AgGa₂Te₃I (Cm, no. 8)
functional: r²SCAN+rVV10
formation energy per atom: -0.36 eV per atom

C13H13ClN2OS (P-1)
functional: r²SCAN+rVV10
formation energy per atom: -0.12 eV per atom

Rb₂WF₈ (Imm2, no. 44)
functional: r2SCAN
formation energy per atom: -3.02 eV per atom

HfCoRuIn (F-43m, no. 216)
functional: r2SCAN
formation energy per atom: -0.37 eV per atom

LaMoBO₆ (P2₁, no. 4)
functional: r2SCAN
formation energy per atom: -2.83 eV per atom

Hf₂AlB₆ (P6/mmm, no. 191)
functional: r2SCAN
formation energy per atom: -0.66 eV per atom

CsSCN (Pnma)
functional: r²SCAN+rVV10
formation energy per atom: -0.58 eV per atom
lab value: formation enthalpy -50 kcal/mol (298 K, thiocyanate)

BaAu2S2 (I41/amd)
functional: r²SCAN+rVV10
formation energy per atom: -1.07 eV per atom

CaTiNbIr₂ (I-4m2, no. 119)
functional: r2SCAN
formation energy per atom: -0.68 eV per atom

Zn₂MnBr₈ (C2/m, no. 12)
functional: r²SCAN+U+rVV10
formation energy per atom: -0.78 eV per atom

Ac₄Cu₃GaO₁₂ (Im-3m, no. 229)
functional: r2SCAN
formation energy per atom: -2.43 eV per atom

CaCr₂Al₁₀ (P4/nmm, no. 129)
functional: r2SCAN
formation energy per atom: -0.19 eV per atom

C16H10F2O3 (P-1)
functional: r²SCAN+rVV10
formation energy per atom: -0.26 eV per atom

Ba₂TmCu₃O₆ (P4/mmm, no. 123)
functional: r²SCAN+U
formation energy per atom: -2.21 eV per atom

LaNiPt₃B (P6/mmm, no. 191)
functional: r2SCAN
formation energy per atom: -0.76 eV per atom

Ba₂Ir₃ (Cmce, no. 64)
functional: r2SCAN
formation energy per atom: -0.25 eV per atom

KHgSnBr5 (C2/c)
functional: r²SCAN+rVV10
formation energy per atom: -0.97 eV per atom

SrCuAgAs₂ (P4/nmm, no. 129)
functional: r2SCAN
formation energy per atom: -0.51 eV per atom

EuHg₃ (P6₃/mmc, no. 194)
functional: r2SCAN
formation energy per atom: -0.47 eV per atom

Cs₂PbICl₃ (I4mm, no. 107)
functional: r²SCAN+rVV10
formation energy per atom: -1.81 eV per atom

CsKZn2Sb2 (P-3m1)
functional: r²SCAN+rVV10
formation energy per atom: -0.50 eV per atom

Sr3Cu3Zn8 (Immm)
functional: r2SCAN
formation energy per atom: -0.17 eV per atom

Yb₂CdPb (Fm-3m, no. 225)
functional: r2SCAN
formation energy per atom: -0.58 eV per atom

Mg₅BiSb₂ (Immm, no. 71)
functional: r²SCAN+rVV10
formation energy per atom: -0.30 eV per atom

CaVO(AsO₄) (P2₁, no. 4)
functional: r2SCAN
formation energy per atom: -2.36 eV per atom

Ca₂ZrSe₄ (Pbam, no. 55)
functional: r²SCAN+rVV10
formation energy per atom: -1.96 eV per atom

Sc₂RhGa₃ (P6₃/mmc, no. 194)
functional: r2SCAN
formation energy per atom: -0.81 eV per atom

FrAuPaTe₃ (Cmcm, no. 63)
functional: r²SCAN+rVV10
formation energy per atom: -0.97 eV per atom

HoWC2 (Pnma)
functional: r2SCAN
formation energy per atom: -0.43 eV per atom

CsScGeS₄ (P2₁/m, no. 11)
functional: r²SCAN+rVV10
formation energy per atom: -1.37 eV per atom

Ba₅Sb₂P (C2/c, no. 15)
functional: r²SCAN+rVV10
formation energy per atom: -1.20 eV per atom

C15H18O3S2 (Cc)
functional: r²SCAN+rVV10
formation energy per atom: -0.14 eV per atom